Computed values

Within r²SCAN, a Zn atom (with a share of the trapped electrons; neighbours O at 1.99, 2.02, 2.04 and 2.19 Å; nearest metal In at 2.73 Å; 2.15 Å from the defect) at an O vacancy (charge 0; the missing O was bonded to 2 In, 1 Ga and 1 Zn; nearest metals In at 2.1 Å, Zn at 2.2 Å, In at 2.3 Å, Ga at 2.4 Å and Zn at 3.3 Å) in amorphous InGaZnO4 (remark: a learned potential made the glass) is found to have a s-electron gain inside the atomic sphere vs. the same atom with no defect of 0.05.
Within rev-vdW-DF2//r²SCAN+rVV10, the reaction Ni(PEt3)* + PEt3(g) → Ni(PEt3)2* at a top Ni atom (originally bonded to 5 Cl) on NiCl2(10-14) surface (lateral cell area of 1.44 nm²) (remark: not checked against measurements; another spin state is close in energy; its electronic state is in doubt) is found to have a reaction energy for uptake of the ligand of -0.92 eV.
The reaction SiH2Cl2(g) → SiHCl2* + H* (dissociative adsorption) at facing atoms of two dimer rows (bare Si and bare Si) on 2×1-reconstructed clean Si(001) (2.36 nm² slab cell) was studied in transition-state theory on rev-vdW-DF2//r²SCAN+rVV10 (remark: r2SCAN+rVV10 missed its lab check on barriers; a state with two lone dangling bonds may have a lower, spin-polarized form), where its log10 of the gas-surface reaction rate in s⁻¹ per free site at a reactant gas pressure of 1 Torr and 400 °C equals 2.7, its log10 of the gas-surface reaction rate in s⁻¹ per free site at a reactant gas pressure of 1 Torr and 600 °C equals 2.3, its log10 of the gas-surface reaction rate in s⁻¹ per free site at a reactant gas pressure of 1 Torr and 800 °C equals 2.2, its log10 of the gas-surface reaction rate in s⁻¹ per free site at a reactant gas pressure of 1 Torr and 1000 °C equals 2.1, its log10(k/s⁻¹) from the adsorbed state at 400 °C equals 11.5 and its log10(k/s⁻¹) from the adsorbed state at 600 °C equals 11.6.
Zr_{In} in cubic ordered In0.75Al0.25As in P-43m (atomically ordered alloy) was studied in r²SCAN+rVV10, where its Bader charge of the Zr atom in charge state +1 equals 1.81 e.
Within r²SCAN, I at a vacancy trap site in cubic W in Im-3m (remark: not checked against measurements; the small cell strains the interstitial, raising its energy) is found to have a common logarithm of the vacancy content per matrix atom that puts half of the I in I–vacancy complexes at 100 °C of -175.6, a common logarithm of the vacancy content per matrix atom that puts half of the I in I–vacancy complexes at 400 °C of -97.1 and a common logarithm of the vacancy content per matrix atom that puts half of the I in I–vacancy complexes at 800 °C of -60.8.
Within r²SCAN+rVV10, the etch step H(g) → H (on the site's own Si), with the surface's Ge-Si parted (the first reaction of H• near the Si-Ge dimer bond of (*Ge)(*GeH)(*Si)SiH) on Si0.5Ge0.5(100)-(2×1) with one H per dimer atom (1.22 nm² cell, Si site starting with bonds of 1.49 Å to H, 2.36 Å to another Si, and 2.40 and 2.45 Å to Ge) (remark: not checked against measurements; one random arrangement of the alloy) is found to have a reaction energy from the separated reactants to the product of -1.11 eV.
the gas-phase dissociation HfMeF3 → HfMeF2 + F was studied in ωB97M-V//ωB97X-D3(BJ) (remark: not checked against measurements), where its BDE(0 K) equals 7.13 eV.
Within HISS, the N-for-O substitution in amorphous In-Zn oxide with 2 In to every 1 Zn (at an O site with original In–O bond lengths of 2.07, 2.15, 2.23 and 2.52 Å) (remark: a learned potential made the glass; not checked against measurements, and a related check on crystals missed; a single hole may be bound too weakly; one site in one model) is found to have a (1+/0) donor level below the conduction band of 0.48 eV, a (0/1-) acceptor level below the conduction band of 0.75 eV, a (1+/0) donor level above the valence band of 2.38 eV and a (0/1-) acceptor level above the valence band of 2.12 eV.